luzonite Ga0.75Al0.25As, sodium substituting for aluminum, ordered alloy by r²SCAN with HSE06 band edges -> maximum stable charge state, q_max 0.00 e, minimum stable charge q_min -2 e
amorphous In-Ga mixed oxide with a molar In-to-Ga ratio of 2:1, O atom (bonded to 2 In and 1 Ga at 1.78 to 2.22 Å), non-defective cell, melt-quench realization 7 by LAK on r²SCAN geometries (remark: such values missed their lab check; a learned potential made the glass) -> oxygen-17 quadrupolar coupling C_Q 5.20 MHz
bixbyite In2O3 (Ia-3), Hg on In's site, charge 0, spin 1/2, on the In site with 6 O at a mean 2.19 Å, about C2 symmetry, nucleus: In with 6 O at 2.11 to 2.22 Å, 4.17 Å from the atom with the most spin, mean of 2 alike by PBEsol on HSE06 geometries (remark: the isotropic part lacks core polarization) -> isotropic part of the ¹¹⁵In hyperfine interaction -22.2 MHz, ¹¹⁵In anisotropic HF coupling A_aniso (A∥ = A_iso + 2A_aniso) -0.29 MHz
surface-fluorinated monoclinic HfO2(-111) (F areal density 18.3 nm⁻²), one impact of a neutral 5 eV F atom, incident along the surface normal, aim point 0.1 Å from the topmost Hf, trajectory 0.54 Å from F (1.8 Å above the top) and 0.10 Å from a top Hf, T = 0 K, depth measured down from the topmost host atom (negative above) by r²SCAN molecular dynamics (remark: one trajectory, not a mean) -> instantaneous depth of the bombarding particle 1.3 fs into the trajectory -4.54 Å, instantaneous depth of the bombarding particle 10.1 fs into the trajectory -3.91 Å, instantaneous depth of the bombarding particle 19 fs into the trajectory -3.28 Å, instantaneous depth of the bombarding particle 23.7 fs into the trajectory -3.03 Å, instantaneous depth of the bombarding particle 35.1 fs into the trajectory -2.80 Å, instantaneous depth of the bombarding particle 54.6 fs into the trajectory -2.55 Å